Simulation summary

When trigonal ScInN2 in P-3m1 is calculated with GGA-PBEsol, the hole conductivity effective mass (directional harmonic mean) is 0.415 m₀.